DFT results

According to r²SCAN on HSE06 geometries, a pair made of a substitutional As atom and a N interstitial (As_Si–N_i) in Si-I (charge +1, spin 1/2, about C1 symmetry, nucleus: Si with 4 Si at 2.36 to 2.45 Å, 5.67 Å from the atom with the most spin) (remark: this charge is never the stable one; the isotropic part lacks core polarization) has an isotropic hyperfine interaction with the ²⁹Si nucleus of -92.0 MHz and a ²⁹Si dipolar hyperfine coupling T (A∥ = a_iso + 2T) of -7.13 MHz.